First-principles data

Formula & Symmetry & Method & Theoretical band gap E$_{g}$ [eV] \\
\hline
K2Ni3F8 & C2/m & r²SCAN+U & 4.88 \\